Simulation summary

B for Si in plane 3 (site 1, with 4 Si as neighbours) at a contact of amorphous Ti0.50Si0.50 on Si, sample 11
functional: r2SCAN (VASP, relaxed)
segregation energy E_seg from the bulk: -0.663 eV
ΔΦ_Bn: 0.290 eV
volume change on adding the dopant: -11.9 Å3

B in a void of the film (site 1, with no as neighbours) at a contact of amorphous Ti0.50(Si,Ge)0.50 on Si0.5Ge0.5, sample 15
functional: r2SCAN (VASP, relaxed)
segregation energy E_seg from the bulk: 0.443 eV
ΔΦ_Bn: -0.0977 eV
volume change on adding the dopant: 10.9 Å3

Se substituting for Si at site 15 (5 Ti and 2 Ge neighbors) in the film of an amorphous Ti₀.₅₀(Si,Ge)0.50 contact to Si₀.₅Ge₀.₅ (wide sample 9)
functional: HSE06 + SOC
remark: the film changed
segregation energy E_seg from the bulk: -2.32 eV
ΔΦ_Bn: -0.0729 eV

Se for Si in the film (site 6, with 7 Ti and 2 Si as neighbours) at a contact of amorphous Ti0.50Si0.50 on Si, wide sample 3
functional: HSE06 (our DFT code, unrelaxed)
segregation energy E_seg from the bulk: -1.37 eV
ΔΦ_Bn: -0.00473 eV

substitutional Ga on Si site 14 (6 Ti and 2 Si neighbors) in the film of the amorphous Ti₀.₃₃Si₀.₆₇/Si contact (sample 4)
functional: PET-MAD (a learned potential, unrelaxed)
segregation energy E_seg from the bulk: -0.0275 eV

In for Si in plane 2 (site 1, with 4 Si as neighbours) at a contact of amorphous Ti0.33Si0.67 on Si, sample 2
functional: r2SCAN (VASP, relaxed, force limit: 0.01, spin orbit: False)
segregation energy E_seg from the bulk: -0.516 eV
ΔΦ_Bn: 0.0919 eV
volume change on adding the dopant: 8.90 Å3

C-doped a-Ti₀.₆₂(Si,Ge)0.38/Si₀.₅Ge₀.₅ contact sample 1 (dopant on Si site 2, plane 4, coordination: 2 Ge + 2 Si)
functional: PET-MAD (a learned potential, unrelaxed)
segregation energy E_seg from the bulk: -0.0579 eV

S for Si in plane 1 (site 7, with 5 Ti and 2 Si as neighbours) at a contact of amorphous Ti0.50Si0.50 on Si, wide sample 3
functional: HSE06 + SOC
segregation energy E_seg from the bulk: -2.66 eV
ΔΦ_Bn: 0.00257 eV

a-Ti₀.₅₀(Si,Ge)0.50/Si₀.₅Ge₀.₅ junction doped with P at Ge site 5 of atomic plane 1 (neighbouring atoms: 4 Ti and 2 Ge, wide sample 9)
functional: r2SCAN (VASP, relaxed)
segregation energy E_seg from the bulk: -1.48 eV
ΔΦ_Bn: -0.0594 eV
volume change on adding the dopant: -1.30 Å3

Sb-doped a-Ti₀.₅₀(Si,Ge)0.50/Si₀.₅Ge₀.₅ contact sample 2 (dopant on Si site 1, plane 3, coordination: 2 Ge + 2 Si)
functional: r2SCAN (VASP, relaxed, spin orbit: False)
segregation energy E_seg from the bulk: -0.429 eV
ΔΦ_Bn: -0.278 eV
volume change on adding the dopant: 11.5 Å3

P-on-Si defect in atomic layer 4 (site 1, next to 4 Si atoms) of the Si/amorphous Ti₀.₅₀Si₀.₅₀ junction, sample 11
functional: r2SCAN (VASP, relaxed)
segregation energy E_seg from the bulk: -0.0718 eV
ΔΦ_Bn: -0.388 eV
volume change on adding the dopant: -1.38 Å3

S replacing Ge in atomic plane 1 at an amorphous Ti₀.₅₀(Si,Ge)0.50 contact to Si₀.₅Ge₀.₅ (sample 21, site 3, nearest neighbours: 1 Ti and 3 Si)
functional: PET-MAD (a learned potential, unrelaxed)
segregation energy E_seg from the bulk: -1.49 eV

As substituting for Si in plane 5 (site 1, 4 Si neighbors) at the a-Ti₀.₅₀Si₀.₅₀/Si interface, wide sample 1
functional: r2SCAN (VASP, relaxed, k points: 3)
segregation energy E_seg from the bulk: -0.28 eV
ΔΦ_Bn: -0.356 eV
volume change on adding the dopant: 0.201 Å3

As for Si in plane 5 (site 1, with 1 Ge and 3 Si as neighbours) at a contact of amorphous Ti0.33(Si,Ge)0.67 on Si0.5Ge0.5, sample 4
functional: PET-MAD (a learned potential, unrelaxed)
segregation energy E_seg from the bulk: 0.0486 eV

substitutional Ga on Si site 2 (2 Ti, 3 Ge and 2 Si neighbors) in the amorphous Ti₀.₅₀(Si,Ge)0.50 contact layer on Si₀.₅Ge₀.₅ (sample 1)
functional: PET-MAD (a learned potential, unrelaxed)
segregation energy E_seg from the bulk: -0.135 eV

a-Ti₀.₃₃(Si,Ge)0.67/Si₀.₅Ge₀.₅ contact sample 3 with the In dopant at void site 1 of the film (neighbours: 1 Ge, 4 Si)
functional: r2SCAN (VASP, relaxed, spin orbit: False)
segregation energy E_seg from the bulk: -0.952 eV
ΔΦ_Bn: -0.160 eV
volume change on adding the dopant: 3.97 Å3

Sn-on-Si defect in atomic layer 5 (site 4, next to 4 Si atoms) of the Si/amorphous Ti₀.₃₃Si₀.₆₇ junction, sample 4
functional: r2SCAN (VASP, relaxed, cutoff ev: 450, force limit: 0.01, spin orbit: False)
segregation energy E_seg from the bulk: -0.0932 eV
ΔΦ_Bn: -0.0182 eV
volume change on adding the dopant: 6.07 Å3

Al-on-Si defect in atomic layer 3 (site 2, next to 4 Si atoms) of the Si/amorphous Ti₀.₅₀Si₀.₅₀ junction, sample 26
functional: r2SCAN (VASP, relaxed)
segregation energy E_seg from the bulk: -1.24 eV
ΔΦ_Bn: 0.301 eV
volume change on adding the dopant: 1.60 Å3

Sb for Si in the film (site 4, with 5 Ti and 3 Si as neighbours) at a contact of amorphous Ti0.50Si0.50 on Si, sample 14
functional: r2SCAN (VASP, relaxed)
segregation energy E_seg from the bulk: 0.196 eV
ΔΦ_Bn: 0.00136 eV
volume change on adding the dopant: 7.12 Å3

Ga-on-Si defect in atomic layer 2 (site 3, next to 4 Si atoms) of the Si/amorphous Zr₀.₅₀Si₀.₅₀ junction, sample 1
functional: PET-MAD (a learned potential, unrelaxed)
segregation energy E_seg from the bulk: 0.0472 eV